Computed values

When monoclinic ordered Hf0.75Zr0.25Se1.5Te0.5 (#6) is calculated with GGA-PBE, the calculated E_LUMO − E_HOMO is 0.000 eV. When a neutral V_W center (site 1 of 4) in triclinic ordered WS1.25Se0.75 (#1) (supercell size: 24 atoms) is calculated with r2SCAN+rVV10, the calculated E_LUMO − E_HOMO is 0.078 eV. We ran optB86b-vdW on a neutral Sn_i center in tetragonal ordered Si0.5Ge0.25Sn0.25 (#115) (+2% biaxial strain in the (001) plane, 32-atom supercell) and found that its calculated E_LUMO − E_HOMO is 0.000 eV. When a N_O center (4-fold site) in monoclinic Cu3InO2 (#3) (12.5% N-doped) is calculated with GGA-PBE, the calculated E_LUMO − E_HOMO is 0.000 eV.